First-principles data

Within PBEsol, Pd8VTi2(100) (space group C2/m) (13.1 Å thick film) is found to have a density of states N(E) averaged over approximately E_F ± 0.2 eV of 0.765 states/eV per atom.
Within r2SCAN+rVV10, InPdCa4(100) (space group C2/c) (8.5 Å thick film) is found to have a density of states N(E) averaged over approximately E_F ± 0.2 eV of 0.656 states/eV per atom.
Pd7Cr3 (space group C2/m) was studied in vdW-DF2 (remark: not the ground state), where its density of states N(E) averaged over approximately E_F ± 0.2 eV equals 1.165 states/eV per atom, its spin polarization ratio near the Fermi energy equals 61.91 % and its maximum local spin moment equals 3.020 μB.
Fe3B(010) (space group Pnma) (16.3 Å thick film) was studied in HSE12s, where its density of states N(E) averaged over approximately E_F ± 0.2 eV equals 0.235 states/eV per atom, its spin polarization ratio near the Fermi energy equals 3.30 % and its maximum local spin moment equals 3.166 μB.
A (001) film of LaPd4Sn6 (about 10 Å thick (on the ordered crystal's own axes)) was studied in HSE06 (remark: doubtful), where its density of states N(E) averaged over approximately E_F ± 0.2 eV equals 0.282 states/eV per atom.
Ni8Co4Fe(110) (space group C2/m) (9.5 Å thick film) was studied in LDA, where its density of states N(E) averaged over approximately E_F ± 0.2 eV equals 1.298 states/eV per atom, its spin polarization ratio near the Fermi energy equals -75.46 % and its maximum local spin moment equals 2.674 μB.
NiCo4(100) (space group C2/m) (10.6 Å thick film) was studied in PBEsol, where its density of states N(E) averaged over approximately E_F ± 0.2 eV equals 1.142 states/eV per atom, its spin polarization ratio near the Fermi energy equals -72.79 % and its maximum local spin moment equals 1.813 μB.
Within PBEsol, the (100) surface of LaAuN (space group P4/nmm) (7.3 Å film) is found to have a density of states N(E) averaged over approximately E_F ± 0.2 eV of 0.262 states/eV per atom.
Sn2TaS6 (space group C2/m) was studied in LDA, where its density of states N(E) averaged over approximately E_F ± 0.2 eV equals 0.191 states/eV per atom.
Within r2SCAN, LuPdAl (space group P-62m) (remark: doubtful) is found to have a density of states N(E) averaged over approximately E_F ± 0.2 eV of 0.575 states/eV per atom.
Within HSE06, Ni6Ta7(10-11) (space group R-3m) (12.5 Å thick film) is found to have a density of states N(E) averaged over approximately E_F ± 0.2 eV of 0.685 states/eV per atom.
Within HSE06, Ga2PdRhLa(100) (space group P4/nmm) (4.3 Å thick film) is found to have a density of states N(E) averaged over approximately E_F ± 0.2 eV of 0.306 states/eV per atom.
RhFe2Ti(110) (space group F-43m) (8.3 Å thick film) was studied in WC (remark: doubtful), where its density of states N(E) averaged over approximately E_F ± 0.2 eV equals 0.752 states/eV per atom, its spin polarization ratio near the Fermi energy equals -38.05 % and its maximum local spin moment equals 2.851 μB.
Ni2CoFe(10-10) (space group P-3m1) (8.5 Å thick film) was studied in PBEsol, where its density of states N(E) averaged over approximately E_F ± 0.2 eV equals 1.111 states/eV per atom, its spin polarization ratio near the Fermi energy equals -70.79 % and its maximum local spin moment equals 2.769 μB.
Within LDA, the (010) surface of BaMg5Pt2 (space group Immm) (8.2 Å film) (remark: doubtful) is found to have a density of states N(E) averaged over approximately E_F ± 0.2 eV of 0.504 states/eV per atom.
Within r2SCAN, Sn2GeSi (space group Ama2) is found to have a density of states N(E) averaged over approximately E_F ± 0.2 eV of 0.063 states/eV per atom.
Within HSEsol, RhTa8(110) (space group I4/mmm) (13.6 Å thick film) is found to have a density of states N(E) averaged over approximately E_F ± 0.2 eV of 0.702 states/eV per atom.
In2AuNi(11-20) (space group P-3m1) (4.2 Å thick film) was studied in r2SCAN, where its density of states N(E) averaged over approximately E_F ± 0.2 eV equals 0.603 states/eV per atom.
Au4Lu (space group I4/m) was studied in HSE06, where its density of states N(E) averaged over approximately E_F ± 0.2 eV equals 0.222 states/eV per atom.
Within HSE12s, Mo3Ta2 (space group P4/mmm) is found to have a density of states N(E) averaged over approximately E_F ± 0.2 eV of 0.493 states/eV per atom.
Within HISS+SOC, Pt2CuGa (space group I4/mmm) is found to have a density of states N(E) averaged over approximately E_F ± 0.2 eV of 0.194 states/eV per atom and a mean carrier speed at the Fermi energy of 12.30 10⁵ m/s.
Within r2SCAN, the (11-20) surface of WCo (space group R-3m) (5.4 Å film) is found to have a density of states N(E) averaged over approximately E_F ± 0.2 eV of 0.980 states/eV per atom, a spin polarization ratio near the Fermi energy of -43.95 % and a maximum local spin moment of 1.629 μB.
Within HSE06, Pt3V2(110) (space group I4/mmm) (7.6 Å thick film) is found to have a density of states N(E) averaged over approximately E_F ± 0.2 eV of 0.735 states/eV per atom.
Within HSE06, Al2CuNi(110) (space group P4/mmm) (6.1 Å thick film) is found to have a density of states N(E) averaged over approximately E_F ± 0.2 eV of 0.272 states/eV per atom.